Calculations on the reaction AsHC(CH3)3* → AsH2* + CH2C(CH3)2(g) (β-hydride elimination; the group's β H atom goes to the As atom that bore the alkyl) at the two atoms of one dimer (Si-AsHC(CH3)3 and Si-H) on hydrogen-passivated (2×1) reconstruction of the silicon (001) surface, outside the reaction site (A = 2.36 nm² per surface cell) with r²SCAN+rVV10 yield a d_H-As (new bond, final state) of 1.52 angstrom.